DFT results

reaction Hdmap* → dmap* + H* on Al/Cu-terminated η2-CuAl(001) (axes b < c < a), Hdmap: 1-dimethylamino-2-propanol, dmap: 1-dimethylamino-2-propoxide by r2SCAN+rVV10//rev-vdW-DF2 (remark: not checked against measurements) -> reaction energy relative to isolated adsorbed species, without coadsorbate interactions -0.96 eV